Simulation summary

monoclinic HfO2(010) slab contacted on both sides by TiN(001), Ti atom (bonded to 1 H at 1.71 Å and 6 N at 2.11 to 2.17 Å; bonded to the added H; 2.1 Å into the electrode from the electrode's outer plane) at interstitial H (3.1 Å into the electrode from the electrode's outer plane) in a stack by PBEsol ΔSCF on r2SCAN geometries (remark: atoms' shifts narrowly missed their lab check; one small model of the interface; the stack has a lower, rebuilt form) -> Ti 2p CLS vs. the same atom with the defect absent -0.03 eV, contribution of initial-state effects to the titanium 2p XPS shift compared with the same atom without the defect -0.07 eV, final-state term of ΔEB(Ti 2p) relative to the same atom in the defect-free model 0.04 eV
rutile (TiO2), complex formed by oxygen-site fluorine and oxygen-site fluorine (F_O–F_O), charge +2, atom: Ti with 5 O at 1.84 to 1.94 Å and 1 F at 2.11 Å, 2.1 Å from the defect by PBEsol ΔSCF on r2SCAN geometries (remark: such values missed their lab check, which had only other elements) -> ΔEB(Ti 2p) relative to the perfect crystal -0.02 eV
monoclinic HfO2, complex formed by hafnium-site titanium and an oxygen self-interstitial (Ti_Hf–O_i), charge 0, on the O site with 3 Hf at 2.04 to 2.14 Å, atom: Ti with 7 O at 1.89 to 2.38 Å, part of the defect by PBEsol ΔSCF on r2SCAN geometries (remark: such values missed their lab check, which had only other elements) -> Ti 2p binding energy minus that of titanium substituting for hafnium in charge state 0 -0.04 eV
amorphous HfO2/amorphous SiO2 stack sandwiched between TiN(001) electrodes with 1.7 additional oxygen atoms/nm², Ti atom (bonded to 1 F at 1.98 Å and 5 N at 2.03 to 2.22 Å; bonded to the added F; in the electrode's outer plane against the amorphous HfO2) at interstitial F (1.8 Å into the amorphous HfO2 from the electrode's outer plane) in a stack by r2SCAN ΔSCF (remark: atoms' shifts narrowly missed their lab check; one small model of the interface; includes a wider rearrangement of the stack) -> Ti 2p CLS vs. the same atom with the defect absent 0.22 eV
orthorhombic-phase Hf0.5Zr0.5O2 with TiN(111) top and bottom electrodes and 5.6 O atoms added per nm², Ti atom (bonded to 3 N at 2.07 to 2.10 Å and 2 O at 2.15 to 2.37 Å; 2.1 Å from the defect's centre; in the electrode's outer plane that the polarization points away from) at an O vacancy (1.3 Å outside the electrode's outer plane that the polarization points away from) in a stack by LAK ΔSCF on r2SCAN geometries (remark: atoms' shifts narrowly missed their lab check; one small model of the interface; the oxide has a head-to-head domain wall) -> Ti 2p CLS vs. the same atom with the defect absent -0.21 eV
TiN(001)/a-ZrO2/TiN(001) stack with 5.2 extra O atoms per nm², Ti atom (bonded to 3 O at 1.92 to 2.08 Å and 4 N at 2.24 to 2.37 Å; bonded to the added O; 0.6 Å outside the electrode's outer plane) at interstitial O (1.7 Å into the amorphous ZrO2 from the electrode's outer plane) in a stack by LAK ΔSCF on r2SCAN geometries (remark: atoms' shifts narrowly missed their lab check; one small model of the interface; includes a wider rearrangement of the stack; atoms move off their sites) -> Ti 2p CLS vs. the same atom with the defect absent 0.29 eV
TiN(001)/a-SiO2/TiN(001) stack with 1.7 extra O atoms per nm², Ti atom (bonded to 1 O at 1.78 Å and 5 N at 2.08 to 2.38 Å; bonded to the added O; 0.3 Å outside the electrode's outer plane) at interstitial O (2.0 Å into the amorphous SiO2 from the electrode's outer plane) in a stack by PBEsol ΔSCF on r2SCAN geometries (remark: atoms' shifts narrowly missed their lab check; one small model of the interface) -> Ti 2p CLS vs. the same atom with the defect absent 0.70 eV, contribution of initial-state effects to the titanium 2p XPS shift compared with the same atom without the defect 0.34 eV, final-state term of ΔEB(Ti 2p) relative to the same atom in the defect-free model 0.36 eV
monoclinic HfO2(001) between Ti3AlC(001) electrodes, Ti atom (bonded to 1 O at 2.32 Å, 3 Al at 2.73 to 3.07 Å and 4 Ti at 2.89 to 3.00 Å; 2.3 Å from the defect's centre; 0.3 Å outside the electrode's outer plane) at a C vacancy (2.0 Å into the electrode from the electrode's outer plane) in a stack by LAK ΔSCF on r2SCAN geometries (remark: atoms' shifts narrowly missed their lab check; one small model of the interface; the stack's own moments are left out) -> Ti 2p CLS vs. the same atom with the defect absent -0.10 eV
beta-Si3N4, complex formed by silicon-site titanium and an interstitial hydrogen atom (Ti_Si–H_i), charge +1, atom: Ti with 4 N at 1.85 to 2.00 Å and 1 H at 2.27 Å, part of the defect by r2SCAN ΔSCF (remark: such values missed their lab check, which had only other elements) -> Ti 2p binding energy minus that of titanium substituting for silicon in charge state 0 0.73 eV, initial-state term of ΔEB(Ti 2p) (reference: Ti on the Si site, defect charge 0) 0.82 eV, final-state contribution to the Ti 2p core-level shift relative to Ti on the Si site in charge state 0 -0.09 eV
amorphous Al2O3 between TiN(001) electrodes with 5.2 more O per nm², Ti atom (bonded to 5 N at 2.05 to 2.16 Å; 2.2 Å from the defect's centre; 4.3 Å into the electrode from the electrode's outer plane) at an N vacancy (4.3 Å into the electrode from the electrode's outer plane) in a stack by LAK ΔSCF on r2SCAN geometries (remark: atoms' shifts narrowly missed their lab check; one small model of the interface; the stack has a lower, rebuilt form) -> Ti 2p CLS vs. the same atom with the defect absent -0.30 eV